Calculated properties

Boltzmann equation in the hybrid HSE06 run on ScAsTe [#129], temperature: 300 finished: mode-averaged phonon linewidth normalized by frequency at 300 K with the HSE06 hybrid functional = 2.2 %, off-diagonal share of the lattice thermal conductivity at 300 K in an HSE06 BTE calculation = 4.53 %
Boltzmann equation in the hybrid HSE06 run on TaVO4 [I41md] finished: mode-averaged phonon linewidth normalized by frequency at 300 K with the HSE06 hybrid functional = 1.6 %